Calculations on orthorhombic PdAl2S4 (Fddd) with r²SCAN yield a net magnetic moment μ of 0.0 μB per atom.

Calculations on trigonal Y2Zn3N4 (P3m1) with r²SCAN yield a net magnetic moment μ of 0.0 μB per atom.

Calculations on orthorhombic Mn2Ni2Pt3Au (Pmmm) with GGA-PBE yield a net magnetic moment μ of 1.2 μB per atom.

Calculations on trigonal Bi2O2Te (bismuth oxytelluride) (P-3m1) with r2SCAN+D4 yield a net magnetic moment μ of 0.0 μB per atom.

Calculations on CaZr2F10 (C2/m) with PBE0 yield a net magnetic moment μ of 0.0 μB per atom.

With r²SCAN, we obtain for monoclinic Bi5Cu4S10 (C2/m) a net magnetic moment μ of 0.0 μB per atom.

Calculations on rhombohedral Hf2Fe3Sb2 (R3m) with GGA-PBE yield a net magnetic moment μ of 0.0 μB per atom.

Calculations on cubic Cs3GeF7 (Pm-3m) with r2SCAN+rVV10 yield a net magnetic moment μ of 0.0 μB per atom.

With r²SCAN, we obtain for rhombohedral Ti4H5 (R-3m) a net magnetic moment μ of 0.0 μB per atom.

Calculations on MnNi6In2Ge4 (P6/mmm) with GGA-PBE yield a net magnetic moment μ of 0.0 μB per atom.

Calculations on Mn3ReO6 (Pc) with r²SCAN yield a net magnetic moment μ of 0.0 μB per atom.

With HSE, we obtain for KBiF6 (R-3) a net magnetic moment μ of 0.0 μB per atom.